First-principles data

We ran r²SCAN on HSE06 geometries on the complex formed by a F interstitial defect and a substitutional Nb impurity at the Zr site (F_i–Nb_Zr) in monoclinic zirconia (#14) (charge -2, spin 1, about C1 symmetry, nucleus: Zr with 7 O at 2.08 to 2.25 Å, 3.51 Å from the atom with the most spin) (remark: hardly checked against measurements for such a metal; the isotropic part lacks core polarization; in a test radical the isotropic part was over 25% off the all-electron value) and found that its b(⁹¹Zr) (axial hf coupling, A∥ = a + 2b) is -0.27 MHz.
When the complex formed by a substitutional Zr impurity at the Hf site and a substitutional C impurity at the O site (ZrHf–CO) in o-hafnium oxide (#29) (charge +1, spin 1/2, on the O site with 4 Hf at a mean 2.18 Å, about C1 symmetry, nucleus: Hf with 6 O at 2.02 to 2.35 Å and 1 C at 2.52 Å, 2.52 Å from the atom with the most spin) is calculated with r²SCAN on HSE06 geometries (remark: the electron may be partly the host's own), the site spin magnetisation (Voronoi-cell integration) is 0.037 electrons.